Calculated properties

formula; case; theory; remark; initial-state chemical shift of the O 1s binding energy from its mean in the defect-free film [eV]; initial-state oxygen 1s core-electron binding energy minus that of the same atom without the defect [eV]
amorphous In-Ga-Zn oxide (In:Ga:Zn = 1:3:6); "O atom (neighbours Zn at 1.92 Å (which has 3 O), Zn at 1.99 Å (3 O), Zn at 2.01 Å (4 O), Zn at 2.09 Å (4 O); 2.86 Å from the defect) at an O vacancy holding one H (charge -1; as H on metal; the missing O was bonded to 1 Ga and 2 Zn; nearest metals Ga at 1.8 Å, Zn at 1.9 Å, Zn at 2.5 Å, Ga at 2.9 Å and Zn at 3.4 Å)"; r²SCAN; "not checked against measurements; a learned potential made the glass; it may ionize in a larger cell; metals trap two of the electrons, and in HSE06 such forms are almost never as stable as charge +1; without the cell's charged background, about 0.2 eV higher per unit of positive charge; with the core hole its sign may differ"; 0.33; 0.33
amorphous indium zinc oxide with an atomic In:Zn ratio of 1:2; "O atom (bonded to 2 In and 1 Zn; 3.24 Å from the defect) at an O vacancy (charge +2; the missing O was bonded to 2 In and 2 Zn; nearest metals Zn at 1.9 Å, In at 1.9 Å, Zn at 2.0 Å, In at 2.5 Å and Zn at 3.0 Å)"; r²SCAN; "not checked against measurements; a learned potential made the glass; without the cell's charged background, about 0.2 eV higher per unit of positive charge; with the core hole its sign may differ"; 0.13; 0.22
amorphous indium gallium oxide with an atomic In:Ga ratio of 1:2; "O atom (bonded to 3 Ga; 3.58 Å from the defect) at interstitial H (charge +1; as a hydroxyl; nearest metals Ga at 2.3 Å, Ga at 2.7 Å, In at 2.7 Å, Ga at 2.8 Å and Ga at 2.9 Å)"; r²SCAN; "not checked against measurements; a learned potential made the glass; includes a lasting rearrangement of the glass; without the cell's charged background, about 0.2 eV higher per unit of positive charge; with the core hole its sign may differ"; 0.02; 0.01
amorphous In-Ga-Zn-O (In:Ga:Zn = 2:1:3); "O atom (bonded to 1 In, 1 Ga and 1 Zn; 2.68 Å from the defect) at interstitial H (charge +1; as a hydroxyl; nearest metals Zn at 2.3 Å, Ga at 2.5 Å, Ga at 2.6 Å, In at 2.6 Å and In at 2.9 Å)"; r²SCAN; "not checked against measurements; a learned potential made the glass; without the cell's charged background, about 0.2 eV higher per unit of positive charge; with the core hole its sign may differ"; 0.00; 0.09
amorphous In2O3; "O atom (bonded to 3 In; 2.79 Å from the defect) at an O vacancy holding two H (charge 0; as two H on metals; the missing O was bonded to 4 In; nearest metals In at 2.1 Å, In at 2.2 Å, In at 2.4 Å, In at 2.9 Å and In at 3.9 Å)"; r²SCAN; "not checked against measurements; a learned potential made the glass; with the core hole its sign may differ"; -0.19; 0.30
amorphous indium gallium oxide with an atomic In:Ga ratio of 1:5; "O atom (bonded to 1 In and 2 Ga; 2.70 Å from the defect) at interstitial H (charge -1; as a hydroxyl; nearest metals Ga at 2.6 Å, In at 2.7 Å, Ga at 2.8 Å, Ga at 3.1 Å and Ga at 3.2 Å)"; r²SCAN; "not checked against measurements; a learned potential made the glass; metals trap two of the electrons, and in HSE06 such forms are almost never as stable as charge +1; includes a lasting rearrangement of the glass; without the cell's charged background, about 0.2 eV higher per unit of positive charge; with the core hole its sign may differ"; 0.20; 0.07
amorphous In-Ga-Zn oxide (In:Ga:Zn = 1:4:1); "O atom (bonded to 1 In and 2 Ga; 2.63 Å from the defect) at interstitial H (charge -1; as H on metal; nearest metals In at 1.9 Å, In at 2.1 Å, Ga at 2.8 Å, In at 3.0 Å and Ga at 3.0 Å)"; r²SCAN; "not checked against measurements; a learned potential made the glass; usually not the lowest form at this charge; without the cell's charged background, about 0.2 eV higher per unit of positive charge; with the core hole its sign may differ"; 0.04; -0.21
amorphous In-Ga-Zn-O (In:Ga:Zn = 2:3:1); "O atom (bonded to 1 In and 2 Ga; 3.39 Å from the defect) at interstitial H (charge +1; as a hydroxyl; nearest metals Ga at 2.5 Å, Ga at 2.6 Å, Ga at 2.6 Å, Zn at 2.7 Å and In at 2.8 Å)"; r²SCAN; "not checked against measurements; a learned potential made the glass; without the cell's charged background, about 0.2 eV higher per unit of positive charge; with the core hole its sign may differ"; 0.28; 0.02
amorphous gallium zinc oxide with an atomic Ga:Zn ratio of 1:1; "O atom (bonded to 1 Ga and 2 Zn; 3.36 Å from the defect) at an O vacancy (charge 0; the missing O was bonded to 2 Ga and 1 Zn; nearest metals Zn at 1.5 Å, Ga at 1.6 Å, Ga at 2.5 Å, Zn at 3.0 Å and Ga at 3.3 Å)"; r²SCAN; "not checked against measurements; a learned potential made the glass; with the core hole its sign may differ"; 0.01; -0.06
amorphous In-Ga-Zn-O (In:Ga:Zn = 3:2:1); "O atom (neighbours Zn at 2.00 Å (which has 3 O), Zn at 2.10 Å (4 O), In at 2.10 Å (4 O), In at 2.35 Å (5 O); 2.47 Å from the defect) at an O vacancy holding two H (charge 0; as two H on metals; the missing O was bonded to 1 In, 1 Ga and 1 Zn; nearest metals Ga at 1.8 Å, Zn at 1.9 Å, In at 2.2 Å, Ga at 3.2 Å and Ga at 3.5 Å)"; r²SCAN; "not checked against measurements; a learned potential made the glass; with the core hole its sign may differ"; 0.29; 0.39
amorphous indium zinc oxide with an atomic In:Zn ratio of 2:1; "O atom (bonded to 4 In; 2.47 Å from the defect) at interstitial H (charge -1; as a hydroxyl; nearest metals Zn at 2.4 Å, In at 2.5 Å, Zn at 2.8 Å, Zn at 2.8 Å and Zn at 2.9 Å)"; r²SCAN; "not checked against measurements; a learned potential made the glass; it may ionize in a larger cell; metals trap two of the electrons, and in HSE06 such forms are almost never as stable as charge +1; includes a lasting rearrangement of the glass; without the cell's charged background, about 0.2 eV higher per unit of positive charge; with the core hole its sign may differ"; -0.34; -0.28
amorphous In-Ga-Zn-O (In:Ga:Zn = 1:1:4); "O atom (bonded to 1 In, 1 Ga and 1 Zn; 3.95 Å from the defect) at interstitial H (charge -1; as a hydroxyl; nearest metals Zn at 2.4 Å, Ga at 2.6 Å, Zn at 2.6 Å, Ga at 2.7 Å and Zn at 2.8 Å)"; r²SCAN; "not checked against measurements; a learned potential made the glass; the structure isn't a minimum in HSE06; it may ionize in a larger cell; metals trap two of the electrons, and in HSE06 such forms are almost never as stable as charge +1; includes a lasting rearrangement of the glass; without the cell's charged background, about 0.2 eV higher per unit of positive charge; with the core hole its sign may differ"; -0.36; -0.23
a-InGaZnO4 model prepared by cooling at 3 K/ps; "O atom (bonded to 1 In, 1 Ga and 2 Zn; 3.99 Å from the defect) at an O vacancy with one H 2.2 Å away (charge -1; as H on metal; the missing O was bonded to 1 In, 1 Ga and 2 Zn; the metals nearest to the vacant site are Ga at 1.7 Å, Zn at 1.8 Å, Zn at 2.3 Å, In at 2.4 Å and Zn at 2.9 Å)"; r²SCAN; "not checked against measurements; a learned potential made the glass; metals trap two of the electrons, and in HSE06 such forms are almost never as stable as charge +1; without the cell's charged background, about 0.2 eV higher per unit of positive charge; with the core hole its sign may differ"; -0.03; -0.42
amorphous gallium zinc oxide with an atomic Ga:Zn ratio of 1:5; "O atom (bonded to 4 Zn; 2.77 Å from the defect) at an O vacancy (charge 0; the missing O was bonded to 4 Zn; nearest metals Zn at 1.6 Å, Zn at 1.7 Å, Zn at 1.9 Å, Zn at 2.4 Å and Zn at 3.1 Å)"; r²SCAN; "not checked against measurements; a learned potential made the glass; with the core hole its sign may differ"; 0.01; 0.15
amorphous Ga-Zn oxide (Ga:Zn = 5:1); "O atom (bonded to 2 Ga and 1 Zn; 2.85 Å from the defect) at an O vacancy (charge +2; the missing O was bonded to 3 Ga; nearest metals Ga at 2.1 Å, Ga at 2.6 Å, Ga at 2.7 Å, Ga at 2.9 Å and Ga at 3.8 Å)"; r²SCAN; "not checked against measurements; a learned potential made the glass; includes a lasting rearrangement of the glass; without the cell's charged background, about 0.2 eV higher per unit of positive charge; with the core hole its sign may differ"; -0.45; -0.06
amorphous indium zinc oxide with an atomic In:Zn ratio of 1:5; "O atom (bonded to 1 In and 3 Zn; 3.33 Å from the defect) at interstitial H (charge -1; as H on metal; nearest metals Zn at 1.7 Å, Zn at 1.7 Å, Zn at 2.9 Å, Zn at 3.1 Å and Zn at 3.2 Å)"; r²SCAN; "not checked against measurements; a learned potential made the glass; usually not the lowest form at this charge; without the cell's charged background, about 0.2 eV higher per unit of positive charge; with the core hole its sign may differ"; -0.21; -0.34
amorphous In-Ga-Zn-O (In:Ga:Zn = 2:1:1); "O atom (bonded to 1 In and 2 Ga; 3.30 Å from the defect) at an O vacancy with one H 2.6 Å away (charge -1; as H on metal; the missing O was bonded to 3 In; the metals nearest to the vacant site are In at 1.7 Å, In at 1.8 Å, In at 2.3 Å, In at 3.1 Å and Ga at 3.4 Å)"; r²SCAN; "not checked against measurements; a learned potential made the glass; it may ionize in a larger cell; metals trap two of the electrons, and in HSE06 such forms are almost never as stable as charge +1; without the cell's charged background, about 0.2 eV higher per unit of positive charge; with the core hole its sign may differ"; -0.34; -0.34
amorphous gallium zinc oxide with an atomic Ga:Zn ratio of 1:2; "O atom (bonded to 1 Ga and 3 Zn; 3.06 Å from the defect) at an O vacancy holding one H (charge -1; as H on metal; the missing O was bonded to 1 Ga and 2 Zn; nearest metals Zn at 1.3 Å, Zn at 2.0 Å, Ga at 2.7 Å, Ga at 3.2 Å and Ga at 3.4 Å)"; r²SCAN; "not checked against measurements; a learned potential made the glass; metals trap two of the electrons, and in HSE06 such forms are almost never as stable as charge +1; without the cell's charged background, about 0.2 eV higher per unit of positive charge; with the core hole its sign may differ"; -0.10; -0.10
Ga2O3 in the amorphous phase; "O atom (bonded to 3 Ga; to 2 Ga without the defect; 3.79 Å from the defect) at an O vacancy holding one H (charge +1; as H on metal; the missing O was bonded to 3 Ga; nearest metals Ga at 1.8 Å, Ga at 2.1 Å, Ga at 2.4 Å, Ga at 3.2 Å and Ga at 3.5 Å)"; r²SCAN; "not checked against measurements; a learned potential made the glass; without the cell's charged background, about 0.2 eV higher per unit of positive charge; with the core hole its sign may differ"; 0.43; 0.17
amorphous In-Ga-Zn-O (In:Ga:Zn = 3:1:1); "O atom (bonded to 2 In and 1 Zn; to 2 In and 2 Zn without the defect; 3.00 Å from the defect) at an O vacancy holding one H (charge -1; as H on metal; the missing O was bonded to 2 In and 2 Zn; nearest metals Zn at 1.7 Å, In at 2.2 Å, Zn at 2.3 Å, In at 2.6 Å and Zn at 3.7 Å)"; r²SCAN; "not checked against measurements; a learned potential made the glass; it may ionize in a larger cell; metals trap two of the electrons, and in HSE06 such forms are almost never as stable as charge +1; without the cell's charged background, about 0.2 eV higher per unit of positive charge; with the core hole its sign may differ"; -0.55; -0.79
amorphous In-Ga-Zn-O (In:Ga:Zn = 2:1:2); "O atom (bonded to 1 In and 3 Zn; 3.05 Å from the defect) at an O vacancy holding one H (charge +1; as H on metal; the missing O was bonded to 2 Ga and 1 Zn; nearest metals Ga at 1.7 Å, Zn at 2.1 Å, Ga at 2.8 Å, Zn at 2.9 Å and In at 3.4 Å)"; r²SCAN; "not checked against measurements; a learned potential made the glass; includes a lasting rearrangement of the glass; without the cell's charged background, about 0.2 eV higher per unit of positive charge; with the core hole its sign may differ"; -0.18; 0.08
amorphous indium gallium oxide with an atomic In:Ga ratio of 2:1; "O atom (neighbours Ga at 1.88 Å (which has 5 O), In at 2.03 Å (4 O), In at 2.28 Å (6 O), In at 2.31 Å (6 O); 3.87 Å from the defect) at an O vacancy (charge +2; the missing O was bonded to 2 In and 1 Ga; nearest metals Ga at 2.0 Å, In at 2.0 Å, In at 2.5 Å, In at 3.4 Å and In at 3.4 Å)"; r²SCAN; "not checked against measurements; a learned potential made the glass; without the cell's charged background, about 0.2 eV higher per unit of positive charge; with the core hole its sign may differ"; 0.41; 0.89
amorphous In-Ga-Zn oxide (In:Ga:Zn = 1:3:2); "O atom (bonded to 2 In, 1 Ga and 1 Zn; 2.84 Å from the defect) at interstitial H (charge -1; as a hydroxyl; nearest metals Zn at 2.3 Å, Zn at 2.4 Å, Ga at 2.6 Å, In at 2.6 Å and In at 3.0 Å)"; r²SCAN; "not checked against measurements; a learned potential made the glass; metals trap two of the electrons, and in HSE06 such forms are almost never as stable as charge +1; without the cell's charged background, about 0.2 eV higher per unit of positive charge; with the core hole its sign may differ"; -0.01; -0.23
amorphous indium zinc oxide with an atomic In:Zn ratio of 1:3; "O atom (bonded to 2 In and 2 Zn; 3.31 Å from the defect) at an O vacancy holding two H (charge +2; as one H on metal and a hydroxyl; the missing O was bonded to 3 In and 1 Zn; nearest metals Zn at 1.7 Å, In at 2.0 Å, In at 2.6 Å, In at 3.0 Å and In at 3.6 Å)"; r²SCAN; "not checked against measurements; a learned potential made the glass; without the cell's charged background, about 0.2 eV higher per unit of positive charge; with the core hole its sign may differ"; -0.04; -0.09